Calculated properties

the third intermediate in the aqueous cleavage of the Si-N bond of Si(NHSiH3)(NH2)2-NH2 (a cluster model of silicon nitride) by H3PO4, 3 further explicit waters, etchant at 1 mol/L, associative path; at this point: adduct / B3LYP-D4/C-PCM / Si–N_LG distance (LG: leaving group): 1.758 Å / angle between the newly formed bond and the leaving-group bond: 117 deg
second transition state in the aqueous cleavage of the Si-N bond of Si(NHSiH3)2(OH)-NHSiH3 (a cluster model of silicon nitride) by H2O2 (keeping its O-O bond), 3 further explicit waters, etchant at 1 mol/L, associative path; at this point: Si-N breaks / B3LYP-D4/C-PCM / Si–N_LG distance (LG: leaving group): 2.499 Å / absolute value of the imaginary frequency: 108 cm⁻¹
intermediate in the aqueous cleavage of the Si-N bond of Si(NHSiH3)2F-NHSiH3 (a cluster model of silicon nitride) by acetic acid, 3 further explicit waters, etchant at 1 mol/L, associative path; at this point: adduct / B3LYP-D4/C-PCM / Si–N_LG distance (LG: leaving group): 1.857 Å / Si–O distance to the incoming group: 1.872 Å / angle between the newly formed bond and the leaving-group bond: 90 deg
INT1 for F⁻-mediated Si–N bond cleavage in Si(NH2)2(OH)–NHSiH3 (silicon nitride cluster model) in water, 1 further explicit water, etchant at 1 mol/L, associative path; at this point: adduct / B3LYP-D4/C-PCM / Si–N_LG distance (LG: leaving group): 1.754 Å / Si–F distance to the incoming group: 1.795 Å / angle between the newly formed bond and the leaving-group bond: 87 deg